Calculated properties

crystal  space group  theory  magnetic moment [μB per atom]
Sc2NiGe  #31  PBE  0.00